Simulation summary

Q: What does TM give for Cu3Co (R-3m)?
A: The magnetic moment is 0.39 μB per atom.

Task: estimate the HSE03 result for the (100) surface of Hg3STe2 (Cmc21) (13.4 Å film).
Answer: electron affinity 4.47 eV

Q: What does HSE06+D3(BJ) give for a sheet of W2Mo3Se10 (Cm) (2 layers) (remark: doubtful)?
A: The electron affinity is 3.71 eV.

Task: estimate the r2SCAN meta-GGA result for a (100) slab of SrAu2ZnGa (I-4m2) (12.9 Å thick).
Answer: E_vac − EF 3.62 eV

Task: estimate the HSE06 hybrid DFT result for Ge replacing Sb (GeSb) in AgSbTe2 (silver antimony telluride) (I4_1/amd) (1 in every 8 substituted).
Answer: substitution energy 0.28 eV

Task: estimate the r²SCAN+D3(BJ) result for Ga substituting for Sn in TiSnSe4 (P-3m1) (1 in 8).
Answer: substitution energy 0.37 eV

Q: What does vdW-DF-cx give for the (10-10) surface of MnCuGa (P-62m) (14.1 Å film)?
A: The calculated E_gap is 0.00 eV.

Task: estimate the WC result for RuRhNi2Cu8 (I4/mmm).
Answer: magnetic moment 0.08 μB per atom

Task: estimate the r2SCAN meta-GGA result for a neutral O interstitial in Sc6NbO12 (R-3) (38-atom cell).
Answer: density of electronic states g(E) within roughly 0.4 eV on either side of the Fermi level 0.423 states/eV per atom

Task: estimate the SOGGA result for In replacing Ga (InGa) (site 3 of 5) in Ga5Al3N7P (P3m1) (1 in every 15 substituted).
Answer: substitution energy 1.37 eV

Task: estimate the r2SCAN meta-GGA result for a neutral La vacancy (VLa) in La2RhPtP2 (P3m1) (54-atom supercell).
Answer: average outward relaxation of the first-neighbor shell around the defect -0.027 angstrom and largest displacement of a host atom 0.272 angstrom

Q: What does PET-OMat-S (machine-learned potential) give for TaPd3 (P63/mmc)?
A: The elastic tensor component C44 is 60.99 GPa, the ν (Hill average) is 0.324, the polycrystalline P-wave velocity is 4.911 km/s, the shear sound speed (polycrystalline) is 2.506 km/s and the Debye temperature derived from elastic moduli is 335.1 K.

Task: estimate the DFT (PBEsol) result for a (100) slab of BaPdCuSb2 (P4/nmm) (9.3 Å thick).
Answer: surface energy γ 0.75 J/m²

Q: What does HSE06 hybrid DFT give for W replacing vanadium (W(V)) in Ta5VCN5 (P3m1) (1 in every 4 substituted) (remark: doubtful: it includes the strain energy of another functional's geometry)?
A: The substitution energy is 1.24 eV.

Task: estimate the PBEsol+DMFT result for Au substituting for Pd in ScPtPdNi (Pmmm) (1 in 8).
Answer: largest local d moment surviving at long times in the paramagnet 0.314 μB and largest equal-time local magnetic moment of any d shell 1.012 μB

Task: estimate the HSE12s result for Zr4GaSnC2 (P-6m2).
Answer: calculated E_gap 0.00 eV

Q: What does DFT (PBEsol) give for Pd substituting for Al in MgAl2O4 spinel (Fd-3m) (1 in 16) (remark: doubtful)?
A: The calculated maximum gap around the Fermi energy is 1.798 eV.

Task: estimate the HSE06 hybrid DFT result for a neutral Mo vacancy in VWMoRu (F-43m) (32-atom cell, from the pure elements) (remark: doubtful: it includes the strain energy of another functional's geometry).
Answer: ΔEf 2.50 eV

Task: estimate the HSE06 hybrid DFT result for Er substituting for Al (4-fold site) in theta-Al2O3 (C2/m) (1 in 24).
Answer: calculated energy separation between the highest filled and lowest empty states 6.244 eV, net magnetic moment of the simulation cell (spin only) 3 μB and highest spin moment of any atom 2.963 μB

Task: estimate the mBEEF result for the (110) surface of AgAuSn (F-43m) (6.8 Å film) (remark: doubtful: it includes the strain energy of another functional's geometry).
Answer: surface energy γ 0.70 J/m²

Q: What does PET-OMat-S (machine-learned potential) give for EuHfS3 (Pnma)?
A: The volume per atom is 22.7 A^3/atom.

Q: What does r²SCAN0 give for the neutral F interstitial (F(i)) in Ba2H3I (P-3m1) (24-atom supercell) (remark: doubtful)?
A: The calculated maximum gap around the Fermi energy is 2.465 eV.

Q: What does PET-OMAD-S (machine-learned potential) give for ScGaAlP3 (C222)?
A: The K0 is 75 GPa.

Task: estimate the r2SCAN meta-GGA result for Nb8Pt (Fmmm).
Answer: length of lattice vector a 4.635 angstrom, lattice constant b 9.864 angstrom, lattice constant c 13.84 angstrom, density 9.849 g cm⁻³, average nearest-neighbor distance ⟨dNN⟩ 2.809 angstrom and mean interatomic distance between platinum and its 8 nearest neighbouring atoms 2.831 angstrom

Task: estimate the DFT-LDA result for Cl replacing F (ClF) (site 2 of 3) in CsY2F7 (Cmmm) (1 in every 21 substituted).
Answer: calculated maximum gap around the Fermi energy 6.114 eV and calculated energy separation between the highest filled and lowest empty states 6.114 eV

Task: estimate the r2SCAN meta-GGA result for Ba2PtGa (R3m).
Answer: volume per atom 39.1 A^3/atom

Task: estimate the r2SCAN meta-GGA result for In2STe2 (Imm2).
Answer: volume per atom 34.0 A^3/atom

Q: What does r2SCAN meta-GGA give for a neutral Si-on-C antisite defect (SiC) (next to 1 C) in SiC (silicon carbide) (Amm2) (48-atom supercell) (remark: doubtful: the cell isn't fully relaxed)?
A: The calculated maximum gap around the Fermi energy is 0.566 eV and the calculated energy separation between the highest filled and lowest empty states is 0.566 eV.
Experimentally, undoped SiC (phase not stated) has a band gap of 2.86 eV (indirect).

Q: What does r²SCAN+rVV10 give for a (110) slab of ScPtNiSn (F-43m) (6.8 Å thick)?
A: The density of electronic states g(E) within roughly 0.2 eV on either side of the Fermi level is 0.558 states/eV per atom.

Q: What does r²SCAN+SOC give for Ta3Mo (Immm) (remark: doubtful: it includes the strain energy of another functional's geometry)?
A: The heat of formation is -0.12 eV per atom.

Task: estimate the r²SCAN+D3(BJ)-ATM result for Zr2Ta3NbN2 (P4mm).
Answer: volume per atom 15.3 A^3/atom

Task: estimate the HSE06 hybrid DFT result for MgIn4GaO8 (R3m) (remark: doubtful: it includes the strain energy of another functional's geometry).
Answer: energy of mixing ΔE_mix (reference states: MgGa5O8 and MgIn5O8, both in space group F-43m) 14.18 meV per atom